crystal  case  method  remark  result
H-covered Si(001)-2×1, strained by −3.0% in its plane  reaction Ge2H6(g) + H* → GeH3* + GeH4(g) (exchange with a surface group; the two bonds swap partners) at a surface Si atom, periodic surface cell, 2.22 nm²  rev-vdW-DF2//r2SCAN+rVV10  not checked against measurements  adsorption energy before reaction (negative if bound) -0.29 eV; reaction energy (from the separated reactants to the separated products) -0.16 eV; reaction energy (from the separated reactants to the adsorbed products, before desorption) -0.32 eV; desorption energy of the gaseous product 0.16 eV
amorphous SiO2 surface bearing 4.1 OH per square nanometer  etch step (*O)3SiF + CH2F2(g) → (*O)2SiF2 + *OCH2F (CH2F2 breaking the Si-O back bond), attack on the 1.63 Å bond of the Si with pre-reaction bonds to F (1.58 Å) and O (1.60, 1.61, 1.63 Å), in a cell of 1.45 nm²  HSE06-D3(BJ)//r2SCAN+rVV10 with a ωB97M-V cluster correction  not checked against measurements; one patch of a glass that a learned potential made; one site of one small amorphous model; the reference surface relaxed to a lower form; the surface is metastable, as it has a lower form  adsorption energy before reaction (negative if bound) -0.37 eV; reaction energy (from the separated reactants to the product) -1.29 eV